1. bare TiN(100) surface, reaction Hf(NMe2)4 → C8H23HfN4* + H* (by C-H scission, on the surface's metal atoms; Hf(NMe2)4 = tetrakis(dimethylamido)hafnium) at a full inhibitor layer of 3-hexyne (bound by hexyne → C6H9* + ½ H2; 2.8 per nm²), 1.78 nm² surface unit cell, gas-phase pressure of 10 Pa: transition-state theory on optB88-vdW//r2SCAN+rVV10 (remark: not checked against measurements; a product has no bond to the surface, and might desorb; assumes that the H is carried off; from a constrained structure, not a true saddle; its electronic state is in doubt; with estimated vibrations) log10 of the net turnover frequency in s⁻¹ at 150 °C, neglecting competing reactions -16.3, log10 of the net turnover frequency in s⁻¹ at 250 °C, neglecting competing reactions -14.7, log10 of the net turnover frequency in s⁻¹ at 350 °C, neglecting competing reactions -13.5